low-density amorphous InGaZnO4 (4.75 g/cm³), Ga atom (neighbours O at 1.86, 1.87, 1.88 and 1.88 Å; nearest metal Ga at 2.68 Å; 2.51 Å from the defect) at an O vacancy (charge +2; the missing O was bonded to 2 Ga and 1 Zn; nearest metals Ga at 2.5 Å, Ga at 2.9 Å, Zn at 3.0 Å, Ga at 3.6 Å and In at 3.8 Å) by r2SCAN meta-GGA (remark: such values missed their lab check; a learned potential made the glass) => nuclear quadrupole coupling constant C_Q of ⁷¹Ga 47.1 MHz, quadrupole asymmetry parameter η 0.11